Calculated properties

When SnInCuSe₄ (102) [I-4] is calculated with r2SCAN+rVV10 (remark: may be polar), the γ_surf is 0.6 J/m².